Formula & Space group & Method & net magnetization [μ_B/atom] \\
\hline
AuOBr & P3m1 & r2SCAN+rVV10 & 0.00 \\